Calculated properties

We ran r²SCAN on AlGaInN3 (#24) and found that its conduction-band effective mass is 0.19 m₀. We ran rSCAN on elpasolite cesium sodium scandium chloride (ε_biax = +1% in the (001) plane) (remark: doubtful: the result may have an error that comes from the set-up or the analysis) and found that its conduction-band effective mass is 3.13 m₀. When Zn3Mg2S5 (#44) (ε_[010] = +0.5%, uniaxial) is calculated with PBEsol, the conduction-band effective mass is 0.20 m₀. We ran TPSS on HfZnCdSe4 (#82) and found that its conduction-band effective mass is 0.54 m₀.